ScHf<sub>4</sub>Ti intermetallic in Amm2, +2.4% (100) biaxial strain, out-of-plane dimension fixed by HSE06 → computed band gap E<sub>g</sub> 0.00 eV
Zn<sub>2</sub>BeSe<sub>2</sub>Te in P3m1 by r²SCAN → cell volume per atom 22.7 Å³ per atom
HfZr3Pd2 in P4mm by PBEsol → compression modulus 138 GPa
magnesium cadmium selenide (MgCd<sub>4</sub>Se<sub>5</sub>) in R3m by HISS → electron effective mass 0.14 m_e